DFT results

- cubic AlLaO₃ (Pm3̄m): DFT (r2SCAN) (remark: doubtful: it includes the strain energy of another functional's geometry) ΔHf -3.68 eV per atom; vs measured: AlLaO3 (perovskite, R-3c): formation enthalpy = -1801.6 kJ/mol (298 K)
- Zr2NbN3 (C2/c): PW91 (remark: doubtful: it includes the strain energy of another functional's geometry) ΔHf -1.75 eV per atom
- Si₂SbAsTe₅ (P3m1): DFT (PBE) (remark: doubtful: it includes the strain energy of another functional's geometry) ΔHf 0.06 eV per atom
- GaSc₂YN₄ (I4/mmm): DFT (PBEsol) ΔHf -1.45 eV per atom
- half-Heusler PtMgSb: DFT-LDA ΔHf -0.72 eV per atom
- BiGaFe₃Y (P6̄m2): DFT (PBEsol) (remark: not the ground state) ΔHf -0.03 eV per atom
- Li4SiCO6 (C2): DFT (PBE) ΔHf -2.03 eV per atom
- ScBN₂ (Amm2): PET-OMAD-S (machine-learned potential) (remark: doubtful: it includes the strain energy of another functional's geometry) ΔHf -0.95 eV per atom
- TiK₂Cl₄Br₂ (Imm2): DFT (r2SCAN) (remark: doubtful: it includes the strain energy of another functional's geometry) ΔHf -1.96 eV per atom
- TiSiO₄ (P3̄m1): DFT (PBEsol) (remark: doubtful: it includes the strain energy of another functional's geometry) ΔHf -2.82 eV per atom
- SnGeSi (Imm2): AM05 (remark: doubtful: it includes the strain energy of another functional's geometry) ΔHf 0.09 eV per atom
- WSbI (P-6m2): rev-vdW-DF2 ΔHf 0.46 eV per atom
- CuAl2-type CrSb₂, in the ferromagnetic phase: revTPSS (remark: doubtful: it includes the strain energy of another functional's geometry) ΔHf 0.05 eV per atom
- Al₈RhNiIr₂ (C222): DFT (PBEsol) ΔHf -0.58 eV per atom
- GaCuSe₂ (P4/mmm): DFT (r2SCAN) (remark: doubtful: it includes the strain energy of another functional's geometry) ΔHf -0.30 eV per atom; vs measured: GaCuSe2 (I-42d): formation enthalpy = -316.6 kJ/mol, or -0.8203 eV/atom
- Ga₂BAsSb₂ (P3m1): DFT (PBEsol) ΔHf 0.07 eV per atom
- Co3AuSb8 (R-3): DFT (PBE) ΔHf -0.11 eV per atom
- LiCaO₂ (P4/mmm): SevenNet-0 (machine-learned potential) ΔHf -1.95 eV per atom
- BiCd₂Cl (R3m): DFT (PBE) ΔHf -0.27 eV per atom
- AlTi₃C₂ (P6₃/mmc): DFT (PBEsol) ΔHf -0.83 eV per atom
- Al₉WTaTi (Fmm2): DFT (r2SCAN) (remark: doubtful: it includes the strain energy of another functional's geometry) ΔHf -0.34 eV per atom
- Sn₂VS₆ (P3̄m1): PBE+D3(BJ) ΔHf -0.60 eV per atom
- Zn₃CdTe₄ (P4̄m2): r2SCAN+D3(BJ)-ATM ΔHf -0.53 eV per atom
- In₃P₂As (P3m1): MS2 (remark: doubtful: it includes the strain energy of another functional's geometry) ΔHf -0.24 eV per atom
- SnAlTe₂ (P4/mmm): DFT-LDA (remark: doubtful: it includes the strain energy of another functional's geometry) ΔHf -0.18 eV per atom
- TmNdV4Fe13 (R3m): DFT (PBE) ΔHf -0.03 eV per atom
- ZnFe₆Si (P2/m): TPSS (remark: doubtful: it includes the strain energy of another functional's geometry) ΔHf -0.04 eV per atom
- MnKCsH₆ (F4̄3m): PET-OMat-S+D3(BJ) (machine-learned potential) ΔHf -0.13 eV per atom
- AlGaSb₂ (Cm): PET-MAD-S 1.6 (machine-learned potential) ΔHf -0.24 eV per atom
- GaIn₃Te₄ (Cmmm): DFT (PBE) (remark: doubtful: it includes the strain energy of another functional's geometry) ΔHf -0.25 eV per atom
- AlGa₂ScO₆ (Cm): SCAN (remark: doubtful: it includes the strain energy of another functional's geometry) ΔHf -2.77 eV per atom
- Hf2ZrTiN4 (Cm): DFT-LDA ΔHf -2.18 eV per atom